- rhombohedral LaAlO3 in R-3c, aluminum-site silicon (SiAl), charge +1, S6 symmetry: RPBE at r2SCAN's lattice mean distance from Si to 6 O neighbours (for the defect's Si) 1.819 Å